[PBEsol] MgPb2 [P-6m2], Au substituting for Mg, 25% Au (remark: doubtful): density of states within about 0.4 eV of the Fermi level = 0.432 states/eV per atom
[BLYP] Si4GeC3 [P-43m], neutral C on the Ge site, 32-atom cell: density of states within about 0.4 eV of the Fermi level = 0.060 states/eV per atom
[PBE+D3(BJ)] NbS2 (niobium disulfide) [P63/mmc], Bi substituting for Nb, 1 in 8 (remark: doubtful: the cells may differ in a second way, such as a distortion that only some of them made, so their differences needn't come from the stated change): density of states within about 0.4 eV of the Fermi level = 0.544 states/eV per atom
[r²SCAN] Hf2ZrNbN4 [Cmmm], neutral C interstitial, 32-atom cell: density of states within about 0.4 eV of the Fermi level = 0.308 states/eV per atom